Calculated properties

## IrRu (11-20) surface [P-6m2], thickness t = 6.8 Å
DFT (LDA) results
density of electronic states g(E) within roughly 0.2 eV on either side of the Fermi level: 1.413 states/eV per atom

## ruthenium, film with its surfaces parallel to the (0001) planes, around 9 angstroms thick, outermost ruthenium swapped out for nickel
DFT-PBE results
density of electronic states g(E) within roughly 0.2 eV on either side of the Fermi level: 1.528 states/eV per atom

## hafnium nitride (10-10) surface [P63/mmc], thickness t = 5.5 Å
AM05 results
remark: doubtful
density of electronic states g(E) within roughly 0.2 eV on either side of the Fermi level: 0.297 states/eV per atom

## ordered Cd0.5Hg0.5Te [Pmc21]
DFT-PBEsol results
atomic volume: 34.6 Å³/atom

## ordered Na0.5Li0.5O2 [P2/m]
DFT-PBEsol results
lowest optical phonon frequency at Γ (imaginary shown as negative): 94.76 cm⁻¹

## NbS2Se2W [P3m1], Cr replacing W, substituted fraction x = 1/4
GFN1-xTB (tight binding) results
remark: doubtful: it relaxed to a cell whose proportions differ from the given one's by over 8%
density of electronic states g(E) within roughly 0.4 eV on either side of the Fermi level: 0.577 states/eV per atom

## AlCoCu [F-43m]
PET-OMat-S (machine-learned potential) results
heat of formation: 0.20 eV atom⁻¹

## pyrite-type zinc diselenide (110) surface, thickness t = 8.8 Å
PBE0@PBE results
calculated band gap Eg: 2.55 eV

## O'3-sodium nickel oxide (100) surface [C2/m], thickness t = 7.5 Å
DFT-r2SCAN results
remark: doubtful: the cell's symmetry or starting geometry may have kept it from a lower structure
average nearest-neighbour interatomic distance: 1.940 Å
slab thickness d between the centres of the outermost atoms: 7.290 Å
shortest interatomic distance d_min: 1.819 Å

## HCdOCl [P63mc]
DFT-PBE results
calculated maximum gap around the Fermi energy: 2.471 eV
calculated HOMO-LUMO gap: 2.471 eV

## dizirconium silicide (101) surface [I4/mcm], thickness t = 6.2 Å
DFT-PBEsol results
work function φ: 3.35 eV

## ordered Sn0.375Si0.125Ge0.5 [P-43m]
DFT-r2SCAN results
atomic volume: 26.7 Å³/atom